Computed values

According to HSE06 hybrid DFT, TaSb2 (space group I4/mmm) (on the lattice of HfSb2) has an average DOS within approximately ±0.2 eV of the Fermi level of 0.491 states/eV per atom.

According to DFT-LDA, ZrAuSn2 (space group P4/mmm, no. 123) (at the lattice parameters of ZrAuGe2) has an average DOS within approximately ±0.2 eV of the Fermi level of 0.469 states/eV per atom.

According to HSE06 hybrid DFT, LaYSb2B2N2 (space group P4mm, no. 99) has an average DOS within approximately ±0.2 eV of the Fermi level of 0.231 states/eV per atom.

According to HSE06 hybrid DFT, HfNbGe2 (space group Imm2, no. 44) has an average DOS within approximately ±0.2 eV of the Fermi level of 0.485 states/eV per atom and a mean carrier speed at the Fermi energy of 3.489 10⁵ m/s.

At the LAK level, Hf3Si5 (space group P-62m, no. 189) shows an average DOS within approximately ±0.2 eV of the Fermi level of 0.456 states/eV per atom.

At the HSE12+SOC level, Nb2WCN2 (space group Amm2) shows an average DOS within approximately ±0.2 eV of the Fermi level of 0.048 states/eV per atom.

At the WC+SOC level, Ti2ZnAl (space group I4/mmm, no. 139) shows an average DOS within approximately ±0.2 eV of the Fermi level of 0.957 states/eV per atom and a mean carrier speed at the Fermi energy of 3.178 10⁵ m/s.

According to AM05, BaRhInSn (space group R3m) has an average DOS within approximately ±0.2 eV of the Fermi level of 0.650 states/eV per atom and a mean carrier speed at the Fermi energy of 4.544 10⁵ m/s.

At the r2SCAN meta-GGA level, MnRuAs4 (space group P2/m, no. 10) shows an average DOS within approximately ±0.2 eV of the Fermi level of 0.284 states/eV per atom, a spin polarization near E_F of -59.76 % and a largest local magnetic moment (spin contribution) of 2.709 μ_B.

According to HSE06 hybrid DFT, Ba2C (space group P4/nmm, no. 129) has an average DOS within approximately ±0.2 eV of the Fermi level of 0.876 states/eV per atom.

At the r2SCAN meta-GGA level, HfSn2 (space group I4/mmm, no. 139) shows an average DOS within approximately ±0.2 eV of the Fermi level of 0.814 states/eV per atom, a mean carrier speed at the Fermi energy of 5.538 10⁵ m/s, an isotropically averaged Drude plasma energy of 6.146 eV, a basal-plane Drude plasma energy ħω_p of 6.233 eV, a ħω_p,c of 5.967 eV and a product of resistivity and electron mean free path, averaged over directions of 9.165 10⁻¹⁶ Ω m².

At the DFT (PBEsol) level, MgZrP2 (space group R-3m, no. 166) shows an average DOS within approximately ±0.2 eV of the Fermi level of 0.191 states/eV per atom, a mean carrier speed at the Fermi energy of 6.170 10⁵ m/s, a VRH shear modulus G of 50.20 GPa, a VRH Young's modulus of 128.2 GPa, a C11 of 174.4 GPa and a C12 of 51.12 GPa.